Calculated properties

Formula & Symmetry & Theory & Result \\
\hline
LaMnNiSi$_2$ & I-4m2 & r²SCAN & interband part of Im ε(ω) at a photon energy of 0.5 eV 28; interband part of Im ε(ω) at a photon energy of 0.75 eV 22; interband part of Im ε(ω) at a photon energy of 1 eV 17; interband part of Im ε(ω) at a photon energy of 1.25 eV 15; interband part of Im ε(ω) at a photon energy of 1.5 eV 18; interband part of Im ε(ω) at a photon energy of 2 eV 17 \\
Ni$_3$Sn$_2$Y & P-62m & r²SCAN & interband part of Im ε(ω) at a photon energy of 0.5 eV 94; interband part of Im ε(ω) at a photon energy of 0.75 eV 63; interband part of Im ε(ω) at a photon energy of 1 eV 35; interband part of Im ε(ω) at a photon energy of 1.25 eV 21; interband part of Im ε(ω) at a photon energy of 1.5 eV 18; interband part of Im ε(ω) at a photon energy of 2 eV 14 \\
B$_6$Cr$_2$V$_3$ & Cmmm & r²SCAN & interband part of Im ε(ω) at a photon energy of 3 eV 16; interband part of Im ε(ω) at a photon energy of 5 eV 10 \\
ZrGa6Al & Cmmm & r²SCAN & interband part of Im ε(ω) at a photon energy of 3 eV 22; interband part of Im ε(ω) at a photon energy of 5 eV 6.7 \\